Q: What does DFT-PBE give for 211 MAX phase Nb₂AlC (under biaxial strain of -2% in the (11-20) plane)?
A: The atomic volume is 14.3 Å^3/atom.

Task: estimate the DFT-PBE result for Al₃V₃N₈ (space group Pm).
Answer: calculated minimum vertical band gap 0.685 eV

Task: estimate the DFT-PBEsol result for BaGa₂ZrO₆ (space group P4/mmm).
Answer: atomic volume 11.2 Å^3/atom

Q: What does DFT (LDA) give for AlB₃N₄ (space group P-6m2)?
A: The electron effective mass is 0.65 mₑ.

Task: estimate the DFT-PBE result for TiNiCoAl (space group P4mm) (on the lattice of TiRhCoAl).
Answer: mean nearest-neighbour distance 2.572 angstrom and average distance from the Ni site to its 14 nearest neighbors 2.768 angstrom

Task: estimate the DFT-PBE result for Fe₈Co₅Pd₃ (space group Cmm2).
Answer: E_f 0.01 eV atom⁻¹

Q: What does WC give for WO3 (space group Pm-3m) (+1.6% biaxial strain in the (110) plane)?
A: The lowest optical phonon frequency at Γ (imaginary shown as negative) is -328.2 1/cm.

Task: estimate the DFT-HSE06 result for TiO2 (space group P42/nmc).
Answer: calculated band gap Eg 3.99 eV
In experiments on TiO2 (phase not stated), the band gap is 3.05 eV (above 800 K).